Simulation summary

[ωB97M-V//ωB97X-D3(BJ)] gaseous GaFI, name: fluoroiodogallium: I 5p character of the added electron's orbital in the geometry-optimised anion = 45 %, Ga 4s character of the added electron's orbital in the geometry-optimised anion = 32 %, Ga 4p character of the added electron's orbital in the geometry-optimised anion = 13 %, F 2p character of the added electron's orbital in the geometry-optimised anion = 6 %, root-mean-square (RMS) radius of the orbital occupied by the extra electron in the geometry-optimized anion = 2.3 angstrom
[DFT-r2SCAN] amorphous In-Ga-Zn oxide (In:Ga:Zn = 10:1:1), O atom (bonded to 3 In and 1 Zn; to 2 In and 1 Zn without the defect; 3.26 Å from the defect) at an O vacancy holding two H (charge 0; as two H on metals; the missing O was bonded to 3 In and 1 Zn; nearest metals In at 2.1 Å, In at 2.2 Å, Zn at 2.3 Å, In at 3.1 Å and In at 3.2 Å) (remark: not checked against measurements; a learned potential made the glass; with the core hole its sign may differ): initial-state O 1s core-level binding energy shift relative to the O average in the defect-free film = -0.56 eV, O 1s BE shift (initial state only, same atom, defective minus pristine) = -0.04 eV
[r2SCAN + defect scattering theory] W5Si3 [I4/mcm, No. 140], chlorine displaced off-center from the silicon lattice site, Si site with multiplicity 4 and Wyckoff letter a (remark: not checked against measurements; spin-orbit coupling would change it): isotropic average of the dilute-limit defect resistivity per at.% = 39.8 μΩ cm per at.%, Δρ_0,a/c in the dilute limit = 37.2 μΩ cm per at.%, Δρ_0,c per at.% in the dilute limit = 45.1 μΩ cm per at.%
[r2SCAN+rVV10] bare Si(100), with buckled dimers (p(2×2)), surface Si atom (bonded to 3 Si, and to O of the adsorbate; 0.3 Å below the adsorbate-free surface's top heavy atom; one of 2 alike) beside reacted acetylacetone (enol) (split into C5H7O (on Si) and OH (on Si)), coverage 0.85 per nm² (remark: other products may be lower): smallest bonded Si–Si distance = 2.35 angstrom, d_max(Si–Si) = 2.46 angstrom, Si–O(ads) bond length = 1.66 angstrom
[binary-encounter-Bethe (BEB) theory on Hartree-Fock orbitals with an ωB97M-V threshold] gaseous Si2F6, name: hexafluorodisilane (remark: not checked against measurements): total cross section for ionization by electron impact at 200 eV = 8.64 Å², total cross section for ionization by electron impact at 500 eV = 5.80 Å², total cross section for ionization by electron impact at 1000 eV = 3.72 Å²
[transition-state theory on optB88-vdW//r2SCAN+rVV10] amorphous SiO2 with 4.1 OH/nm², MoO2Cl2 adsorbed on a full inhibitor layer of tris(dimethylamino)(methyl)silane (bound by SiMe(NMe2)3 + H* → SiC5H15N2* + C2H7N; 1.4 per nm²), A = 1.45 nm², P = 10 Pa (remark: not checked against measurements; one patch of a glass that a learned potential made; the slab has a lower form; with estimated vibrations): base-10 logarithm of the equilibrium fractional coverage of the intact adsorbate at 400 °C, without reactions = -8.9
[RPBE + defect scattering theory] Al3Pt2 [P-3m1, No. 164], Pt_i (remark: not checked against measurements; spin-orbit coupling would change it): isotropic average of the dilute-limit defect resistivity per at.% = 15.6 μΩ cm per at.%
[DFT-r2SCAN] amorphous In-Zn mixed oxide with a molar In-to-Zn ratio of 5:1, O atom (bonded to 4 In at 2.07 to 2.28 Å), undefected host, quenched structure no. 2 (remark: such values missed their lab check; a learned potential made the glass): ¹⁷O quadrupole coupling constant (C_Q) = 3.86 MHz, quadrupolar asymmetry = 0.48
[ωB97M-V//PBE0-D3(BJ)] the gas-phase reaction Hf(OtBu)4 + NH3 → Hf(NH2)(OtBu)3 + tBuOH (remark: not checked against measurements; the saddle lies below the separated products; the barrier from the reactants' complex may be much higher): one-step activation enthalpy at 298 K relative to the separated reactants = 28.2 kJ mol⁻¹, single-step activation free energy from separated reactants at 298 K and 1 bar = 90 kJ mol⁻¹, single-step activation free energy from separated reactants at 500 K and 1 bar = 133 kJ mol⁻¹, single-step activation free energy from separated reactants at 700 K and 1 bar = 174 kJ mol⁻¹
[r2SCAN+rVV10] clean GaAs(110), reaction CBr4(g) → CBr3* + Br* (dissociative adsorption; CBr3 goes to the As atom and Br to the Ga atom) at two bonded surface atoms (bare Ga and bare As), 1.35 nm² cell: change in zero-point energy on adsorption, before reaction = 0.01 eV, zero-point energy correction to the reaction energy from the separated reactants to the product = 0.01 eV
[r2SCAN-D4//ωB97X-D3(BJ)] gas-phase ion-pair formation e⁻ + BH2(OtBu) → BH2⁻ + OtBu⁺ (rearranged) + e⁻ (remark: not checked against measurements; a ground state's spin is unsure): thermochemical threshold at 0 K = 11.15 eV
[r2SCAN+rVV10] a shorted capacitor of wurtzite Al0.67Sc0.33N (0001) between Ti-ended TiN(111) electrodes, 8 cation planes thick, ordered alloy with zigzag chains of the rarer cation, rock-salt TiN strained to fit the film, abrupt single-domain model, with 1/3 N removed for each outermost cation at its top interface, polarized toward the top interface, planes counted from the interface that the polarization points away from (remark: not checked against measurements; the electrode is strained by up to 5.6%): average cation Bader charge in cation layer 7 = 2.18 e, average cation Bader charge in cation layer 8 = 1.05 e
[transition-state theory on optB88-vdW//r2SCAN+rVV10] amorphous Al2O3 with 7.2 OH/nm², reaction OH* + triazole → C2H2N3* + H2O (triazole = 1,2,4-triazole), A = 1.11 nm², P = 10 Pa (remark: r2SCAN+rVV10 missed its lab check on sticking probabilities; a lower path may exist; includes a surface proton's move; one patch of a glass that a learned potential made; other bonds change too; the slab has a lower form): activation energy for reaction out of the adsorbed state from the Arrhenius equation at 250 °C = 1.21 eV, log10 of the rate constant from the adsorbed state in s⁻¹ at 250 °C = 0.4
[TASK on r2SCAN geometries] Si3Ge:Sb (P-4m2, [Sb] = 7.5×10²⁰ cm⁻³, 2.08% of Si sites), ordered alloy, periodic array of neutral dopants, site beside 2 Si and 2 Ge, at the undoped r2SCAN lattice, site symmetry mm2, no spin-orbit coupling (remark: the same calculation in HSE06 missed its lab check; another form is close in energy, and other methods may prefer it; the sampled k-points may miss some valleys): electron optical effective mass (undoped host, same electron concentration, jellium background) = 0.432 m_e, unscreened ħω_p (undoped host, same electron count, jellium background) = 1.55 eV
[PBEsol on HSE06 geometries] sinoite (Si2N2O), N_O–V_O pair, charge 0, spin 1/2, about Cs symmetry, nucleus: O with 2 Si at 1.63 Å, 5.17 Å from the atom with the most spin, mean of 2 alike: ¹⁷O A_iso = -3.69 MHz, uniaxial hyperfine constant b of the oxygen-17 nucleus (A∥ = a + 2b) = -0.77 MHz, nuclear quadrupole coupling constant of ¹⁷O = -5.17 MHz, net spin within the atom's Voronoi cell = 0.005 electrons
[r2SCAN+rVV10] wurtzite-structure GaN with 16.7% of its cation sites occupied by Lu, single-domain (0001) epitaxial film, -1% biaxial strain, alloy modeled by one Ga40Lu8N48 SQS (remark: not checked against measurements): elastic stiffness C11 = 314 GPa, elastic stiffness C12 = 147 GPa, elastic stiffness C13 = 120 GPa, elastic stiffness C33 = 316 GPa, elastic stiffness C44 = 77 GPa